Relaxed structures from a DFT study of these cases:
- a Si dangling bond (backed by three O) with added F near the interface of SiO2 on Si0.5Ge0.5(001) strained to Si
- a Si dangling bond (backed by three O) near the interface of SiO2 on Si0.5Ge0.5(001) strained to Si

They can include metastable forms and reference structures, such as a clean host or a free molecule. Learned potentials proposed many of the starting structures, and made any amorphous part.

A periodic cell (FGe44H6O69Si89, net moment 1 μB), relaxed in r2SCAN:
209
Lattice="10.8886 0 0 0 10.8886 0 0.5626 0.159 30.5215" pbc="T T T"
O 2.867 8.177 0.16
O 8.408 2.658 0.277
Si 4.432 4.186 0.556
Si 1.697 7.09 0.567
Si 3.948 9.331 0.621
Si 1.314 1.206 0.669
Si 7.298 1.542 0.739
Si 7.497 7.313 0.732
Si 9.136 9.065 0.737
Si 9.469 3.791 0.82
Si 2.833 5.407 1.852
Ge 5.636 8.22 1.931
Ge 5.715 2.805 2.014
Si 8.314 5.484 1.997
Ge 0.14 8.219 1.974
Si 2.814 10.879 2.005
Si 8.295 10.811 2.106
Ge 0.135 2.629 2.153
Ge 4.228 1.396 3.339
Ge 4.214 6.773 3.295
Si 1.558 4.083 3.366
Ge 9.715 6.78 3.426
Si 1.494 9.548 3.42
Ge 9.641 1.267 3.53
Si 7.016 4.147 3.451
Si 6.892 9.547 3.469
Si 2.898 2.767 4.787
Si 8.328 2.758 4.848
Ge 0.188 5.386 4.842
Ge 5.564 5.437 4.828
Si 2.884 8.176 4.751
Si 8.314 8.188 4.8
Ge 0.15 10.807 4.929
Ge 5.541 10.899 4.857
Ge 1.555 1.382 6.216
Ge 6.97 1.389 6.238
Si 4.202 4.089 6.229
Si 9.673 4.065 6.245
Ge 1.573 6.811 6.209
Ge 6.979 6.821 6.221
Si 4.165 9.518 6.212
Si 9.617 9.487 6.27
Si 8.312 5.408 7.623
Ge 0.157 8.167 7.647
Ge 5.579 8.214 7.638
Si 2.848 10.857 7.634
Ge 0.163 2.741 7.669
Ge 5.593 2.774 7.657
Si 2.876 5.424 7.651
Si 8.294 10.867 7.653
Ge 4.186 1.365 9.017
Ge 9.653 6.77 9.035
Si 1.516 9.53 9.047
Ge 9.638 1.352 9.07
Si 1.55 4.083 9.055
Si 6.99 4.098 9.059
Ge 4.207 6.814 9.064
Si 6.951 9.55 9.055
Si 8.3 8.172 10.406
Si 2.89 2.749 10.458
Si 8.308 2.759 10.484
Ge 5.609 5.424 10.481
Ge 11.037 5.387 10.464
Si 2.856 8.212 10.466
Ge 11.03 10.845 10.487
Ge 5.555 10.897 10.457
Si 9.599 9.484 11.824
Ge 1.563 1.363 11.863
Ge 6.914 1.41 11.883
Si 4.224 4.079 11.874
Si 9.665 4.073 11.893
Ge 1.54 6.783 11.857
Ge 7.008 6.82 11.88
Si 4.171 9.579 11.865
Ge 10.955 8.117 13.226
Ge 5.586 8.251 13.216
Si 8.223 10.812 13.182
Ge 11.07 2.732 13.281
Si 2.91 5.416 13.271
Si 8.344 5.422 13.304
Si 2.866 10.895 13.337
Ge 5.564 2.804 13.387
Ge 9.602 1.253 14.516
Ge 4.265 6.855 14.636
Si 1.455 9.449 14.564
Si 1.589 4.08 14.673
Si 6.92 9.548 14.681
Ge 4.172 1.407 14.833
Si 7.021 4.157 14.761
Ge 9.641 6.781 14.784
Si 10.932 10.725 15.877
Si 8.382 2.666 15.985
Si 2.797 8.173 15.976
Ge 11.127 5.383 16.122
Ge 5.813 5.721 16.136
Si 8.263 8.245 16.099
Si 3.017 2.995 16.242
Ge 5.622 10.899 16.181
O 1.079 0.898 16.573
Si 10.088 3.598 17.281
Si 3.971 9.622 17.349
Si 7.317 1.174 17.437
Si 4.23 4.606 17.374
Si 1.826 6.592 17.419
Si 9.442 9.757 17.394
O 2.301 2.643 17.729
Si 0.81 1.98 17.756
Ge 6.936 7.198 17.786
O 3.066 5.64 17.917
O 8.412 10.935 17.921
H 3.052 10.582 18.02
O 5.02 3.976 18.644
H 9.651 3.998 18.629
O 6.814 2.022 18.732
O 1.115 7.224 18.734
O 10.004 8.969 18.714
Si 5.322 8.58 18.885
O 11.234 1.148 19.061
Si 6.336 3.421 19.399
O 7.557 4.497 19.396
O 9.599 6.422 19.457
Si 10.641 7.677 19.479
Si 8.017 6.045 19.661
O 5.934 9.869 19.712
O 4.702 7.559 20.007
Si 10.959 1.201 20.663
O 5.887 3.142 20.901
O 9.367 1.166 21.02
O 11.035 8.129 20.973
O 0.738 2.576 21.144
O 7.732 6.364 21.228
Si 5.646 10.427 21.22
O 4.68 0.826 21.272
O 0.724 10.744 21.301
O 3.304 3 21.538
Si 4.518 7.696 21.623
Si 4.759 2.37 21.765
O 7.058 10.88 21.825
O 1.597 4.961 21.891
O 3.001 7.282 21.978
O 4.898 9.227 22.02
Si 10.936 9.417 21.959
Si 8.603 0.255 22.146
Si 1.811 3.348 22.074
O 9.357 9.713 22.182
O 5.489 6.699 22.415
Si 6.993 6.185 22.678
Si 2.33 6.069 22.822
O 6.967 4.638 23.159
O 5.29 2.526 23.282
O 0.757 9.117 23.365
O 8.71 0.983 23.569
O 1.535 2.81 23.563
O 3.493 5.255 23.597
O 7.653 7.111 23.817
O 1.356 6.66 23.946
Si 6.229 3.557 24.127
H 1.861 3.282 24.338
Si 0.634 7.98 24.521
O 10.002 7.608 24.783
Si 8.085 1.282 25.027
O 7.296 2.691 24.962
O 5.293 4.336 25.184
Si 3.889 5.119 25.153
Si 8.491 7.292 25.206
O 7.048 10.975 25.435
O 2.676 4.242 25.79
O 4.059 6.573 25.823
O 1.329 8.514 25.865
O 9.326 1.411 26.048
O 8.024 8.618 26.03
O 8.289 6.002 26.125
F 10.39 4.96 26.163
O 5.456 8.839 26.181
H 2.804 10.52 26.331
Si 6.853 9.659 26.372
O 0.771 2.611 26.75
Si 4.613 7.642 26.909
Si 2.167 9.358 26.959
Si 1.997 3.589 27.112
Si 10.138 2.21 27.204
Si 9.151 5.151 27.299
O 3.317 8.368 27.578
O 9.293 3.493 27.68
O 3.157 2.681 27.799
O 5.367 4.177 27.904
O 6.899 10.207 27.91
O 5.534 6.833 27.975
O 1.642 4.787 28.127
O 1.168 9.892 28.126
O 5.385 1.488 28.273
O 10.152 6.088 28.295
O 10.348 1.093 28.393
O 7.761 5.275 28.357
Si 4.595 2.884 28.483
Si 6.201 5.442 28.536
Si 6.166 0.265 28.982
Si 0.576 5.574 29.044
Si 11.041 10.702 29.079
O 9.932 9.67 29.69
O 1.429 6.761 29.777
H 7.784 7.233 29.824
O 5.115 10.245 29.835
O 7.268 0.915 29.973
O 4.41 3.186 30.082
H 2.458 2.213 30.154
O 10.999 4.513 30.186
O 5.832 5.406 30.162
O 0.924 0.274 30.439

A periodic cell (FGe44H6O69Si89, net moment 1 μB), relaxed in r2SCAN:
209
Lattice="10.8886 0 0 0 10.8886 0 0.5626 0.159 30.5215" pbc="T T T"
O 2.895 8.181 0.138
O 8.372 2.69 0.285
Si 1.723 7.093 0.538
Si 1.318 1.282 0.63
Si 4.475 4.151 0.593
Si 3.963 9.354 0.587
Si 7.527 7.389 0.746
Si 9.173 9.151 0.694
Si 7.322 1.525 0.775
Si 9.423 3.825 0.845
Si 2.848 5.405 1.835
Ge 0.157 8.24 1.928
Ge 5.643 8.264 1.93
Si 2.807 0.022 1.958
Si 8.291 5.527 2.016
Ge 0.129 2.667 2.139
Ge 5.74 2.789 2.056
Si 8.337 10.83 2.145
Ge 4.216 1.395 3.341
Ge 4.228 6.787 3.278
Si 1.558 4.107 3.36
Ge 9.726 6.818 3.41
Si 1.506 9.567 3.387
Ge 9.665 1.305 3.548
Si 7.018 4.169 3.474
Si 6.903 9.572 3.478
Si 2.889 8.192 4.731
Si 2.892 2.78 4.781
Ge 0.189 5.413 4.832
Ge 5.557 5.455 4.835
Si 8.32 8.205 4.8
Si 8.337 2.782 4.862
Ge 0.171 10.818 4.921
Ge 5.538 10.913 4.862
Ge 1.561 1.392 6.218
Ge 6.968 1.406 6.238
Si 4.194 4.101 6.228
Si 9.682 4.09 6.249
Ge 1.577 6.832 6.199
Ge 6.984 6.833 6.22
Si 4.166 9.524 6.209
Si 9.623 9.506 6.263
Si 2.869 5.436 7.647
Si 8.311 5.419 7.627
Ge 0.156 8.18 7.641
Ge 5.579 8.221 7.637
Si 2.851 10.863 7.634
Si 8.292 10.879 7.649
Ge 0.164 2.751 7.668
Ge 5.586 2.786 7.657
Ge 4.185 1.372 9.018
Ge 9.652 6.783 9.034
Si 1.513 9.538 9.046
Ge 9.633 1.362 9.067
Si 1.547 4.092 9.054
Si 6.985 4.105 9.058
Ge 4.204 6.819 9.062
Si 6.949 9.558 9.053
Si 8.295 8.178 10.406
Si 2.882 2.753 10.457
Si 8.297 2.761 10.484
Ge 5.601 5.425 10.481
Ge 11.03 5.392 10.464
Si 2.848 8.215 10.463
Ge 11.021 10.85 10.484
Ge 5.551 10.9 10.458
Si 9.59 9.49 11.826
Ge 1.553 1.364 11.861
Ge 6.907 1.409 11.889
Si 4.216 4.078 11.875
Si 9.653 4.075 11.889
Ge 1.533 6.787 11.857
Ge 6.999 6.822 11.877
Si 4.162 9.58 11.862
Ge 10.946 8.121 13.227
Ge 5.573 8.25 13.212
Si 8.21 10.807 13.192
Ge 11.051 2.726 13.277
Si 2.9 5.415 13.269
Si 8.33 5.418 13.301
Si 2.853 10.893 13.335
Ge 5.547 2.795 13.391
Ge 9.587 1.251 14.526
Ge 4.254 6.855 14.635
Si 1.445 9.451 14.57
Si 1.573 4.074 14.659
Si 6.901 9.539 14.687
Ge 4.155 1.393 14.84
Si 7.005 4.149 14.756
Ge 9.624 6.782 14.775
Si 10.914 10.716 15.887
Si 8.351 2.657 15.992
Si 2.787 8.171 15.98
Ge 11.109 5.379 16.1
Ge 5.798 5.71 16.13
Si 8.237 8.224 16.104
Si 2.99 2.987 16.235
Ge 5.598 10.88 16.197
O 1.052 0.882 16.604
Si 10.06 3.608 17.264
Si 4.21 4.594 17.357
Si 1.809 6.578 17.4
Si 3.966 9.591 17.383
Si 9.415 9.738 17.392
Si 7.29 1.159 17.451
O 2.27 2.651 17.723
Si 0.775 1.994 17.756
Ge 6.926 7.158 17.8
O 3.05 5.632 17.902
O 8.392 10.92 17.923
H 3.045 10.551 18.054
O 4.996 3.954 18.621
H 9.627 4.015 18.61
O 1.086 7.197 18.713
O 9.973 8.939 18.707
O 6.774 1.984 18.754
Si 5.316 8.527 18.921
O 11.174 1.204 19.073
Si 6.279 3.381 19.417
O 7.515 4.443 19.432
O 9.577 6.389 19.465
Si 10.617 7.647 19.466
Si 8 5.988 19.68
O 5.928 9.81 19.755
O 4.716 7.488 20.038
Si 10.882 1.211 20.671
O 5.76 3.105 20.897
O 11.038 8.109 20.948
O 9.294 1.124 21.029
O 0.609 2.587 21.214
O 4.645 0.753 21.293
O 7.739 6.285 21.255
Si 5.622 10.362 21.264
O 0.684 10.748 21.255
O 3.191 2.877 21.614
Si 4.524 7.614 21.658
Si 4.674 2.299 21.79
Si 10.934 9.407 21.917
O 7.025 10.818 21.889
O 1.542 4.903 21.989
O 3.006 7.19 21.997
O 4.883 9.15 22.055
Si 8.578 0.197 22.174
Si 1.721 3.282 22.169
O 9.353 9.662 22.167
O 5.51 6.628 22.456
Si 7 6.062 22.697
Si 2.316 6.013 22.881
O 6.968 4.506 23.15
O 5.224 2.463 23.294
O 0.816 9.132 23.296
O 8.733 0.898 23.605
O 3.489 5.218 23.647
O 1.58 2.766 23.678
O 7.697 6.935 23.861
O 1.347 6.668 23.984
Si 6.206 3.447 24.137
H 0.77 2.873 24.21
Si 0.667 8.042 24.484
O 10.006 7.751 24.732
O 7.205 2.511 24.976
Si 8.042 1.125 25.057
O 5.333 4.302 25.193
Si 3.931 5.098 25.188
Si 8.583 7.192 25.193
F 10.226 2.99 25.26
O 7.052 10.736 25.352
O 4.144 6.577 25.804
O 1.343 8.6 25.82
O 2.764 4.328 25.961
O 8.745 5.791 25.993
O 9.116 1.153 26.241
O 7.933 8.327 26.153
O 5.41 8.84 26.278
Si 6.874 9.525 26.407
H 2.88 10.53 26.39
Si 10.199 2.281 26.838
O 0.971 2.515 26.845
Si 4.56 7.634 26.946
Si 2.156 9.396 26.971
Si 2.161 3.492 27.191
Si 9.082 5.162 27.448
O 9.421 3.594 27.518
O 3.235 8.318 27.589
O 3.364 2.591 27.795
O 5.524 4.159 27.936
O 7.008 10.123 27.923
O 10.364 6.006 28.052
O 5.46 6.834 28.054
O 1.128 9.935 28.098
O 10.381 1.237 28.264
O 5.612 1.476 28.254
O 1.768 4.61 28.308
O 7.768 5.463 28.372
Si 4.777 2.833 28.491
Si 6.178 5.488 28.603
Si 6.284 0.203 28.981
Si 0.666 5.515 29.032
Si 11.01 10.861 28.981
O 1.468 6.746 29.741
O 9.921 9.819 29.669
H 7.783 7.31 29.843
O 5.15 10.231 29.786
O 7.336 0.812 30.048
O 4.558 3.13 30.085
H 2.509 2.353 30.196
O 10.851 4.629 30.18
O 5.88 5.401 30.22
O 0.938 0.398 30.346

A periodic cell (FGe44H6O69Si89, charge -1), relaxed in r2SCAN:
209
Lattice="10.8886 0 0 0 10.8886 0 0.5626 0.159 30.5215" pbc="T T T"
O 8.388 2.671 0.244
O 2.872 8.182 0.151
Si 1.332 1.256 0.634
Si 4.487 4.16 0.591
Si 1.683 7.128 0.601
Si 3.952 9.339 0.621
Si 7.316 1.529 0.762
Si 9.448 3.805 0.808
Si 7.529 7.378 0.774
Si 9.175 9.123 0.762
Si 2.839 5.407 1.811
Ge 5.639 8.253 1.942
Ge 5.745 2.793 2.047
Si 8.319 5.506 1.994
Ge 0.161 8.26 2.008
Si 2.803 10.896 1.98
Ge 0.129 2.651 2.124
Si 8.315 10.836 2.137
Ge 4.221 1.395 3.343
Si 1.562 4.097 3.35
Ge 4.215 6.777 3.286
Ge 9.72 6.799 3.431
Si 1.511 9.585 3.447
Ge 9.658 1.299 3.548
Si 7.032 4.168 3.471
Si 6.896 9.57 3.486
Si 2.894 8.188 4.737
Si 2.897 2.781 4.77
Si 8.343 2.781 4.85
Ge 0.194 5.398 4.83
Ge 5.56 5.446 4.82
Si 8.314 8.201 4.796
Ge 0.16 10.838 4.937
Ge 5.535 10.91 4.863
Ge 1.563 1.407 6.227
Ge 6.973 1.408 6.234
Si 4.197 4.098 6.226
Ge 1.577 6.827 6.202
Ge 6.977 6.833 6.22
Si 4.166 9.521 6.218
Si 9.682 4.083 6.253
Si 9.619 9.502 6.267
Ge 5.589 2.785 7.645
Si 2.871 5.433 7.636
Si 8.308 5.419 7.614
Ge 0.154 8.179 7.632
Ge 5.582 8.222 7.635
Si 2.847 10.866 7.625
Si 8.29 10.877 7.639
Ge 0.166 2.758 7.669
Ge 4.187 1.371 9.013
Ge 9.65 6.782 9.028
Si 1.511 9.539 9.041
Ge 9.633 1.36 9.062
Si 1.549 4.098 9.056
Si 6.986 4.105 9.052
Ge 4.203 6.819 9.057
Si 6.951 9.56 9.053
Si 2.886 2.755 10.444
Si 2.848 8.217 10.45
Si 8.299 8.181 10.396
Ge 5.551 10.901 10.449
Si 8.298 2.762 10.47
Ge 5.601 5.425 10.467
Ge 11.028 5.396 10.455
Ge 11.02 10.85 10.473
Si 9.592 9.493 11.82
Ge 1.555 1.367 11.851
Ge 6.909 1.411 11.882
Si 4.216 4.082 11.867
Si 9.653 4.076 11.88
Ge 1.53 6.793 11.851
Ge 6.998 6.824 11.866
Si 4.161 9.582 11.854
Ge 10.95 8.13 13.22
Ge 5.571 8.252 13.197
Si 8.216 10.812 13.183
Ge 11.056 2.733 13.259
Si 2.899 5.42 13.256
Si 8.328 5.421 13.284
Si 2.853 10.895 13.323
Ge 5.544 2.799 13.377
Ge 9.6 1.256 14.515
Si 1.575 4.079 14.649
Ge 4.248 6.864 14.626
Si 1.448 9.458 14.569
Si 7.003 4.153 14.74
Si 6.9 9.54 14.671
Ge 4.151 1.399 14.832
Ge 9.623 6.786 14.759
Si 10.912 10.716 15.882
Si 8.354 2.665 15.969
Si 2.788 8.179 15.984
Ge 11.113 5.391 16.082
Ge 5.789 5.708 16.111
Si 8.229 8.22 16.087
Si 2.979 2.987 16.231
Ge 5.6 10.884 16.176
O 1.038 0.854 16.656
Si 10.059 3.622 17.24
Si 4.203 4.596 17.342
Si 7.298 1.158 17.417
Si 1.804 6.582 17.4
Si 3.974 9.605 17.379
Si 9.408 9.73 17.369
O 2.254 2.656 17.723
Si 0.756 2.006 17.762
Ge 6.913 7.16 17.781
O 3.047 5.634 17.902
O 8.395 10.921 17.905
H 3.059 10.567 18.055
O 5.003 3.955 18.602
H 9.642 4.039 18.588
O 6.785 1.986 18.723
O 1.074 7.186 18.722
O 9.973 8.944 18.692
Si 5.325 8.536 18.91
O 11.127 1.272 19.105
Si 6.307 3.393 19.368
O 7.542 4.451 19.368
O 9.556 6.41 19.492
Si 10.607 7.657 19.465
Si 7.978 6.001 19.663
O 5.977 9.797 19.751
O 4.707 7.513 20.037
Si 10.843 1.238 20.701
O 5.829 3.136 20.867
O 11.021 8.129 20.949
O 9.264 1.157 21.102
O 4.652 0.801 21.161
O 7.662 6.253 21.239
Si 5.612 10.398 21.227
O 0.651 10.764 21.247
O 0.581 2.593 21.284
O 3.211 2.96 21.371
Si 4.484 7.678 21.647
Si 4.666 2.342 21.665
Si 10.91 9.425 21.918
O 6.99 10.84 21.919
O 1.537 4.905 21.972
O 2.973 7.218 21.976
O 4.797 9.231 22.012
Si 1.794 3.292 22.094
Si 8.545 0.207 22.233
O 9.328 9.674 22.179
O 5.487 6.756 22.496
Si 6.947 6.109 22.704
Si 2.284 6.039 22.857
O 5.102 2.49 23.203
O 6.811 4.576 23.201
O 0.811 9.168 23.291
O 1.895 2.719 23.586
O 3.451 5.262 23.645
O 8.691 0.852 23.69
O 7.744 6.963 23.819
O 1.279 6.684 23.932
Si 6.054 3.444 24.106
H 1.147 2.563 24.183
Si 0.673 8.076 24.479
O 10.013 7.843 24.779
O 7.09 2.506 24.873
Si 7.911 1.131 25.099
O 5.144 4.165 25.224
Si 3.813 5.069 25.201
Si 8.585 7.245 25.179
F 10.841 2.04 25.373
O 6.91 10.743 25.355
O 4.151 6.514 25.829
O 1.436 8.585 25.788
O 2.563 4.4 25.953
O 8.756 5.846 25.968
O 7.897 8.366 26.121
O 5.367 8.793 26.285
O 8.851 1.272 26.36
Si 6.805 9.526 26.411
H 2.93 10.47 26.541
Si 10.212 2.152 26.909
Si 4.585 7.554 26.973
Si 2.203 9.293 27.028
O 9.321 3.552 27.215
Si 2.147 3.691 27.346
O 0.793 2.913 27.369
Si 9.124 5.127 27.379
O 3.252 8.194 27.641
O 3.379 2.719 27.749
O 5.648 4.113 27.939
O 6.954 10.104 27.928
O 10.461 5.893 27.966
O 5.545 6.783 28.04
O 10.438 0.987 28.114
O 5.528 1.435 28.244
O 1.151 9.735 28.167
O 7.866 5.442 28.379
Si 4.792 2.848 28.479
O 2.051 4.895 28.453
Si 6.272 5.449 28.614
Si 6.246 0.197 28.99
Si 11.052 10.713 29
Si 0.716 5.559 29.069
O 9.934 9.751 29.718
O 5.136 10.223 29.819
O 1.282 6.86 29.867
H 7.801 7.337 29.861
O 7.317 0.841 30.015
O 4.565 3.153 30.066
O 10.886 4.549 30.106
H 2.551 2.318 30.209
O 5.947 5.378 30.223
O 0.963 0.388 30.307

A periodic cell (FGe44H6O69Si89, charge -1), relaxed in r2SCAN:
209
Lattice="10.8886 0 0 0 10.8886 0 0.5626 0.159 30.5215" pbc="T T T"
O 2.9 8.173 0.135
O 8.374 2.687 0.281
Si 4.476 4.149 0.615
Si 1.725 7.092 0.558
Si 3.961 9.349 0.602
Si 1.325 1.291 0.655
Si 9.182 9.155 0.715
Si 7.321 1.528 0.791
Si 7.534 7.397 0.759
Si 9.42 3.822 0.858
Si 2.844 5.4 1.835
Ge 0.166 8.241 1.935
Ge 5.645 8.266 1.936
Si 2.807 0.018 1.966
Si 8.294 5.527 2.017
Ge 5.748 2.794 2.065
Si 8.332 10.833 2.146
Ge 0.118 2.666 2.152
Ge 4.218 1.396 3.348
Ge 4.228 6.783 3.287
Si 1.557 4.105 3.371
Ge 9.728 6.817 3.417
Si 1.508 9.568 3.406
Si 7.024 4.175 3.491
Si 6.902 9.574 3.488
Ge 9.659 1.298 3.566
Si 2.891 8.191 4.725
Si 2.894 2.78 4.779
Ge 0.187 5.413 4.834
Ge 5.554 5.45 4.836
Si 8.321 8.206 4.796
Si 8.34 2.783 4.86
Ge 0.169 10.819 4.924
Ge 5.537 10.912 4.864
Ge 1.563 1.395 6.224
Ge 6.969 1.41 6.242
Si 4.192 4.098 6.236
Ge 1.578 6.834 6.202
Ge 6.984 6.835 6.221
Si 4.164 9.521 6.213
Si 9.682 4.088 6.256
Si 9.622 9.504 6.269
Si 2.866 5.435 7.64
Si 8.307 5.419 7.62
Ge 0.154 8.18 7.636
Ge 5.582 8.222 7.631
Si 2.848 10.862 7.627
Si 8.291 10.878 7.641
Ge 0.167 2.753 7.664
Ge 5.586 2.786 7.653
Ge 4.184 1.369 9.017
Ge 9.652 6.78 9.032
Si 1.511 9.539 9.045
Ge 9.633 1.361 9.064
Si 1.546 4.093 9.056
Si 6.985 4.105 9.058
Ge 4.204 6.818 9.058
Si 6.95 9.559 9.053
Si 2.883 2.752 10.447
Si 8.297 8.179 10.397
Si 8.299 2.761 10.473
Ge 5.598 5.425 10.472
Ge 11.027 5.39 10.457
Si 2.849 8.216 10.452
Ge 11.019 10.849 10.476
Ge 5.55 10.899 10.451
Ge 1.532 6.788 11.85
Si 9.589 9.49 11.822
Ge 1.552 1.365 11.855
Ge 6.908 1.408 11.882
Si 4.215 4.077 11.87
Si 9.652 4.073 11.885
Ge 6.999 6.823 11.869
Si 4.161 9.579 11.857
Ge 10.947 8.123 13.217
Ge 5.573 8.25 13.201
Si 8.21 10.807 13.185
Ge 11.051 2.727 13.266
Si 2.897 5.415 13.258
Si 8.327 5.418 13.29
Si 2.852 10.892 13.325
Ge 5.547 2.795 13.38
Ge 9.589 1.25 14.519
Ge 4.254 6.855 14.625
Si 1.443 9.452 14.564
Si 1.573 4.074 14.652
Si 7.004 4.148 14.747
Si 6.898 9.538 14.68
Ge 4.154 1.393 14.833
Ge 9.623 6.783 14.764
Si 10.912 10.715 15.88
Si 8.349 2.656 15.981
Si 2.787 8.17 15.971
Ge 11.107 5.38 16.089
Ge 5.796 5.707 16.119
Si 8.235 8.223 16.093
Si 2.989 2.987 16.224
Ge 5.597 10.88 16.189
O 1.05 0.871 16.614
Si 10.057 3.608 17.253
Si 4.208 4.593 17.346
Si 7.29 1.158 17.44
Si 1.807 6.576 17.388
Si 3.965 9.589 17.376
Si 9.411 9.736 17.38
Si 0.772 1.998 17.749
O 2.267 2.653 17.718
Ge 6.923 7.157 17.791
O 3.048 5.631 17.898
O 8.391 10.92 17.92
H 3.047 10.544 18.057
O 4.993 3.955 18.616
H 9.625 4.013 18.601
O 6.775 1.985 18.748
O 1.085 7.195 18.706
O 9.971 8.94 18.701
Si 5.315 8.524 18.912
O 11.173 1.22 19.078
Si 6.277 3.381 19.406
O 7.512 4.444 19.434
O 9.576 6.39 19.463
Si 10.616 7.647 19.453
Si 7.996 5.992 19.671
O 5.926 9.806 19.755
O 4.717 7.488 20.039
Si 10.879 1.216 20.671
O 5.757 3.102 20.889
O 11.039 8.108 20.938
O 9.29 1.126 21.033
O 0.603 2.586 21.231
O 4.642 0.751 21.293
O 7.739 6.29 21.251
Si 5.619 10.359 21.26
O 0.679 10.749 21.251
O 3.189 2.875 21.613
Si 4.525 7.613 21.656
Si 4.674 2.299 21.784
Si 10.931 9.404 21.907
O 7.021 10.818 21.888
O 1.543 4.9 21.997
O 3.008 7.187 21.999
O 4.881 9.149 22.056
Si 8.575 0.193 22.173
Si 1.722 3.28 22.177
O 9.348 9.657 22.156
O 5.512 6.63 22.458
Si 7.004 6.064 22.694
Si 2.317 6.012 22.886
O 6.972 4.506 23.142
O 5.225 2.467 23.288
O 0.811 9.131 23.287
O 8.733 0.883 23.609
O 1.591 2.763 23.687
O 3.489 5.218 23.654
O 7.702 6.933 23.861
O 1.345 6.672 23.983
Si 6.209 3.449 24.13
H 0.781 2.864 24.224
Si 0.666 8.048 24.482
O 10.006 7.758 24.734
O 7.208 2.51 24.963
Si 8.04 1.12 25.059
F 10.238 2.968 25.25
O 5.342 4.306 25.187
Si 3.937 5.098 25.195
Si 8.584 7.195 25.198
O 7.044 10.738 25.357
O 4.149 6.578 25.803
O 1.35 8.611 25.809
O 2.776 4.322 25.969
O 8.75 5.798 25.998
O 9.112 1.153 26.242
O 7.93 8.333 26.151
O 5.408 8.84 26.286
Si 6.87 9.53 26.419
H 2.887 10.53 26.402
Si 10.202 2.276 26.844
O 0.973 2.529 26.849
Si 4.56 7.631 26.954
Si 2.155 9.396 26.977
Si 2.165 3.499 27.207
O 9.418 3.593 27.503
Si 9.082 5.162 27.456
O 3.229 8.311 27.588
O 3.361 2.594 27.813
O 5.519 4.156 27.938
O 7.006 10.127 27.93
O 10.363 6.002 28.06
O 5.46 6.828 28.055
O 1.119 9.933 28.092
O 10.385 1.234 28.255
O 5.604 1.47 28.252
O 1.771 4.628 28.308
O 7.763 5.458 28.37
Si 4.778 2.83 28.506
Si 6.174 5.482 28.615
Si 6.279 0.204 28.997
Si 11.016 10.866 28.992
Si 0.665 5.517 29.05
O 9.93 9.831 29.685
O 1.46 6.749 29.757
O 5.147 10.227 29.793
H 7.788 7.322 29.855
O 7.329 0.823 30.053
O 4.575 3.124 30.097
H 2.521 2.379 30.241
O 10.85 4.612 30.179
O 5.877 5.398 30.226
O 0.965 0.417 30.33
